DFT results

Q: What does DFT (r2SCAN) give for ordered Sc0.5In0.5N (space group #10)?
A: The computed band gap is 0.6 eV.

Task: estimate the r2SCANh result for LiFe(SO4)F (space group #2).
Answer: computed band gap 2.9 eV

Task: estimate the DFT (r2SCAN) result for NaSbBrF3 (space group #155).
Answer: computed band gap 4.0 eV

Task: estimate the r2SCAN+U result for FeO (space group #3).
Answer: computed band gap 1.6 eV

Task: estimate the DFT (r2SCAN) result for FeNi (space group #51).
Answer: computed band gap 0.0 eV

Task: estimate the hybrid DFT (HSE06) result for RbBaHgSb (space group P4/nmm).
Answer: computed band gap 1.2 eV

Q: What does DFT (r2SCAN) give for Rb3Y2(AsO4)3 (space group #5)?
A: The computed band gap is 4.9 eV.

Task: estimate the hybrid DFT (HSE06) result for Ag2TeO3 (space group #14).
Answer: computed band gap 3.3 eV

Q: What does r2SCAN+rVV10 give for Cd2AsSe4F (space group #1)?
A: The computed band gap is 0.8 eV.

Task: estimate the hybrid DFT (HSE06) result for BaReO3 (space group P63/mmc).
Answer: computed band gap 2.4 eV

Task: estimate the r2SCAN+rVV10 result for SiSe (space group #2).
Answer: computed band gap 0.3 eV

Task: estimate the hybrid DFT (HSE06) result for CaSeO3 (space group #161).
Answer: computed band gap 4.8 eV

Q: What does hybrid DFT (HSE06) give for Ta2MoS8 (space group #50)?
A: The computed band gap is 1.1 eV.

Q: What does hybrid DFT (HSE06) give for K18VAs5S24 (space group #81)?
A: The computed band gap is 3.1 eV.

Task: estimate the DFT (r2SCAN) result for CaRu2O5 (space group #62).
Answer: computed band gap 0.4 eV

Q: What does hybrid DFT (HSE06) give for KBiTiReO6 (space group #160)?
A: The computed band gap is 1.6 eV.

Task: estimate the hybrid DFT (HSE06) result for ZrNF (space group #216).
Answer: computed band gap 4.6 eV

Q: What does DD-RSH-CAM with spin-orbit coupling give for cubic BaCl2?
A: The computed band gap is 8.9 eV.

Task: estimate the r2SCAN+U result for CaMn2Fe14O24 (space group #8).
Answer: computed band gap 1.3 eV

Q: What does hybrid DFT (HSE06) give for AlF3 (space group #221)?
A: The computed band gap is 10.1 eV.
In the lab, AlF3 (R-3c) shows a band gap of 11.0 eV (approximate value).

Q: What does hybrid DFT (HSE06) give for Ca3PaHf3TaO14 (space group #166)?
A: The computed band gap is 4.6 eV.

Task: estimate the DFT (r2SCAN) result for NiPt (space group P63/mmc).
Answer: computed band gap 0.0 eV
Experiment gives Pt0.5Ni0.5 (alloy, disordered fcc, Fm-3m) a band gap of 0 eV (a metal, no gap).

Task: estimate the DFT (r2SCAN) result for Ta3N4 (space group #58).
Answer: computed band gap 0.0 eV

Q: What does r2SCAN+rVV10 give for Sb3S4 (space group #12)?
A: The computed band gap is 0.8 eV.

Task: estimate the DFT (r2SCAN) result for MnOsIrSn (space group #216).
Answer: computed band gap 0.0 eV

Task: estimate the hybrid DFT (HSE06) result for Y4InN5 (space group #87).
Answer: computed band gap 2.0 eV

Q: What does hybrid DFT (HSE06) give for AgScS2 (space group #109)?
A: The computed band gap is 1.5 eV.

Task: estimate the hybrid DFT (HSE06) result for Ni6CoMn8O23F (space group #1).
Answer: computed band gap 2.3 eV

Task: estimate the optB88-vdW result for Nb2SeS2 (space group #20).
Answer: computed band gap 0.2 eV

Task: estimate the DFT (r2SCAN) result for BaMnTaN3 (space group #107).
Answer: computed band gap 0.9 eV

Q: What does hybrid DFT (HSE06) give for LiBiSe2 (space group #227)?
A: The computed band gap is 2.1 eV.

Q: What does hybrid DFT (HSE06) give for Na2AgSiO4 (space group #129)?
A: The computed band gap is 1.9 eV.